First-principles data

Ba4GeBr4(001) (No. 12), slab thickness = 10.0 Å / hybrid DFT (HSE06) / electron affinity χ: 2.19 eV
Al2InAs3(100) (No. 31), slab thickness = 8.2 Å / r2SCAN+D3(BJ)-ATM / electron affinity χ: 3.95 eV
Re2SSe2Te (No. 2), 2D sheet, 2-layer stack / HISS / electron affinity χ: 3.93 eV
PbRb2O3(100) (No. 62), slab thickness = 9.1 Å / DFT-PBEsol / electron affinity χ: 3.90 eV
Hf3S5Te (No. 157), 2D sheet, 4-layer stack / HSE12 (remark: doubtful) / electron affinity χ: 4.74 eV
Ga3NP2(100) (No. 119), slab thickness = 3.6 Å / DFT-PBEsol / electron affinity χ: 4.10 eV
MnPbBr4 (No. 10), 2D sheet, 3-layer stack / r2SCAN+rVV10 / electron affinity χ: 3.65 eV
HfSeH2 (No. 166), 2D sheet, 3-layer stack / DFT-PBEsol / electron affinity χ: 4.77 eV
LiRuO3 (Pnma), (001) surface, 10.0 Å film / hybrid DFT (HSE06) (remark: doubtful) / electron affinity χ: 5.82 eV
SnMgO2 (No. 25), 2D sheet, 2-layer stack / DFT (r2SCAN) (remark: doubtful) / electron affinity χ: 2.01 eV
Cd2OS(010) (No. 8), slab thickness = 9.7 Å / HISS / electron affinity χ: 4.24 eV
TeO3 (R-3c), (10-10) surface, 7.2 Å film / MS0 / electron affinity χ: 7.15 eV